amorphous gallium-zinc oxide (1:5 Ga:Zn), Zn atom (bonded to 4 O; 2.51 Å from the defect) at interstitial H (charge -1; as a hydroxyl; nearest metals Zn at 2.4 Å, Zn at 2.5 Å, Zn at 2.5 Å, Zn at 2.8 Å and Zn at 3.1 Å) by LAK on r2SCAN geometries (remark: such values missed their lab check; a learned potential made the glass; it may ionize in a larger cell; metals trap two of the electrons, and in HSE06 such forms are almost never as stable as charge +1) -> ⁶⁷Zn NMR quadrupolar coupling parameter C_Q -19.6 MHz